Computed values

We ran PBE on Mg3CdZn2O6 (space group P3m1) (+0.5% uniaxial strain along [11-20]) and found that its length of lattice vector a is 3.343 angstrom, its lattice parameter c is 16.09 angstrom, its density is 4.381 g/cm^3, its mean distance to the closest neighbouring atom is 2.011 angstrom, its shortest Cd–X distance (X in the first shell) is 2.162 angstrom and its distance from Cd to its farthest first-shell neighbor is 2.266 angstrom.
When GeNa4O6Si (space group Cm) is calculated with PBE, the length of lattice vector a is 6.250 angstrom, the lattice constant b is 10.81 angstrom, the lattice parameter c is 4.951 angstrom, the density is 2.865 g/cm^3, the mean distance to the closest neighbouring atom is 1.899 angstrom and the lattice angle β of the conventional cell is 90.11 deg.